DFT results

At the PET-OMat-S (machine-learned potential) level, InGaAl2Sb4 (No. 6) shows a G_VRH of 24.22 GPa, an isotropic Young's modulus in the Voigt–Reuss–Hill (VRH) scheme of 61.46 GPa, a Voigt-Reuss-Hill Poisson ratio ν_VRH of 0.269, a hardness (Vickers, empirical estimate) of 3.657 GPa, a longitudinal sound velocity v_l (polycrystalline) of 4.014 km/s and a speed of sound (shear waves, polycrystal) of 2.258 km/s.
At the MACE-MPA-0 (machine-learned potential) level, HfSnSiGeO8 (No. 82) shows a G_VRH of 82.51 GPa, an isotropic Young's modulus in the Voigt–Reuss–Hill (VRH) scheme of 219.7 GPa, an elastic stiffness constant C11 of 407.7 GPa, an elastic stiffness constant C12 of 172.4 GPa, an elastic stiffness constant C13 of 142.8 GPa and an elastic stiffness constant C33 of 271.0 GPa.
According to SevenNet-0 (machine-learned potential), Sc2Sb2Se3Te3 (No. 6) has a G_VRH of 5.86 GPa, an isotropic Young's modulus in the Voigt–Reuss–Hill (VRH) scheme of 15.18 GPa, a frequency of the highest optical mode at Γ in the computed cell of 199.0 cm-1, a Voigt-Reuss-Hill Poisson ratio ν_VRH of 0.296, a longitudinal sound velocity v_l (polycrystalline) of 2.031 km/s and a speed of sound (shear waves, polycrystal) of 1.094 km/s.
At the PET-OMAD-S (machine-learned potential) level, Ta3CP2 (No. 155) shows a G_VRH of 116.8 GPa, an isotropic Young's modulus in the Voigt–Reuss–Hill (VRH) scheme of 299.7 GPa, a frequency of the highest optical mode at Γ in the computed cell of 442.1 cm-1 and an enthalpy of mixing ΔH_mix from the P-6m2 end members TaP and TaC of 130.1 meV atom⁻¹.